Calculated properties

In experiments on ClNa (Fm-3m), a = 5.628 Å (fcc) and the density is 2.17 g/cm³ (halite, 298 K).
Q: What does DFT-PBEsol give for B1 ClNa?
A: The lattice parameter a is 5.611 Å, the density is 2.198 g/cc and the average distance from each atom to its closest neighbor is 2.805 Å.